{"formula": "YCsO2", "sg": "P63/mmc", "xc": "DFT-r2SCAN", "enthalpy of formation [eV/atom]": -2.71}